amorphous Be0.7Zr0.3O1.3 on GaN / dielectric-dependent PBE0 (remark: a learned potential made the glass) / calculated insulator bandgap Eg 6.551 eV